Computed values

## HfZrO4 (HZO) (space group Pc), pair made of W at the Hf position and Y at the Hf position (W_Hf–Y_Hf), chemically ordered alloy, most stable configuration at every charge state
r²SCAN results
remark: not checked against measurements
lowest principal value of the elastic dipole tensor for q = +1, EF = E_VBM (positive = expansive): -0.4 eV
second-largest principal value of the elastic dipole tensor Pij at q = +1 with the Fermi level at the valence band edge (positive sign for expansion): 4.2 eV
largest eigenvalue of the defect force-dipole tensor at charge +1, with the Fermi level at the valence band edge (positive when the defect expands the lattice): 6.8 eV

## baddeleyite (zirconium dioxide), pair made of Al at the Zr position and Ge at the Zr position (Al_Zr–Ge_Zr), most stable geometry for each charge state
HSE06 results
remark: not checked against measurements
lowest principal value of the elastic dipole tensor for q = -3, EF = E_VBM (positive = expansive): -5.3 eV
second-largest principal value of the elastic dipole tensor Pij at q = -3 with the Fermi level at the valence band edge (positive sign for expansion): 2.5 eV
largest eigenvalue of the defect force-dipole tensor at charge -3, with the Fermi level at the valence band edge (positive when the defect expands the lattice): 18.5 eV